1. NpPb<sub>2</sub>TlBr<sub>8</sub> in P2/m, #10: r²SCAN+rVV10 shifted to the HSE06 gap refractive index at 589 nm (at 15° from c) 2.04, refractive index at 589 nm (along b) 2.08, refractive index at 589 nm (at 16° from a) 2.09